{"compound": "PtAu2Sn4", "space_group": "C2/m", "method": "r²SCAN+rVV10", "magnetic moment [μB per atom]": 0.00}